Calculated properties

When In8 O19 P1 Zn8 (R3m) is calculated with r²SCAN+D3(BJ)-ATM, the largest local spin magnetic moment μ_spin is 0.320 μB. We ran r2SCAN on As1 Gd1 O1 Zn1(100) surface (P4/nmm) (film thickness 5.9 Å) and found that its largest local spin magnetic moment μ_spin is 6.919 μB. When Bi2 Fe1(101) surface (I4/mcm) (film thickness 6.5 Å) is calculated with HSE06 (remark: doubtful: the result may have an error that comes from the set-up or the analysis), the largest local spin magnetic moment μ_spin is 3.170 μB. When Ba3 Br2 Fe2 O5 (I2₁3) is calculated with LDA+U (remark: not the ground state), the largest local spin magnetic moment μ_spin is 4.266 μB. We ran PBEsol+SOC on the (001) surface of HoAu2 (I4/mmm) (9.0 Å film) and found that its largest local spin magnetic moment μ_spin is 3.389 μB and its maximum absolute site-resolved orbital moment m_orb is 3.699 μB. When Mg1 O3 V1 (Cmcm) is calculated with r²SCAN+rVV10, the largest local spin magnetic moment μ_spin is 0.778 μB. When Fe1 Mg6 O8 V1 (P4/mmm) is calculated with HSE06, the largest local spin magnetic moment μ_spin is 3.667 μB. We ran HSE06 on Cr1 Si2(010) surface (Fddd) (film thickness 9.5 Å) (remark: doubtful) and found that its largest local spin magnetic moment μ_spin is 2.298 μB. We ran BEEF-vdW on Ca1 F6 Mn1 (P312) and found that its largest local spin magnetic moment μ_spin is 2.740 μB. We ran HSEsol on the (100) surface of Rb2RuCl5Br (I4mm) (3.5 Å film) and found that its largest local spin magnetic moment μ_spin is 1.548 μB. When Pb substituting for Si in NpNi2Si2 (I4/mmm) (1 in 16) is calculated with PBEsol, the largest local spin magnetic moment μ_spin is 3.316 μB. We ran r²SCAN+rVV10 on Mn2 O7 Ta2 (C2/m) (remark: not the ground state) and found that its largest local spin magnetic moment μ_spin is 4.339 μB.